HSE06 hybrid DFT predicts that interstitial H in α-Ga2O3 (space group R-3c) (charge +1) has a minimum hydrogen–oxygen separation r_min of 0.99 Å, a bond-stretching force constant k between H and its nearest O neighbor of 38.4 eV/Å², a distance between H and its 2nd closest neighboring O atom of 1.76 Å, a k_stretch(H–O) for the 2nd closest O atom to H of -1.9 eV/Å², a minimum hydrogen–gallium separation r_min of 2.11 Å and a bond-stretching force constant k between H and its nearest Ga neighbor of 3.3 eV/Å².
HSE06 hybrid DFT predicts that interstitial H in alpha-Al2O3 (space group R-3c) (charge +1) has a minimum hydrogen–oxygen separation r_min of 1.00 Å, a bond-stretching force constant k between H and its nearest O neighbor of 35.1 eV/Å², a distance between H and its 2nd closest neighboring O atom of 1.71 Å, a k_stretch(H–O) for the 2nd closest O atom to H of -2.0 eV/Å², a minimum hydrogen–aluminum separation r_min of 2.03 Å and a bond-stretching force constant k between H and its nearest Al neighbor of 3.8 eV/Å².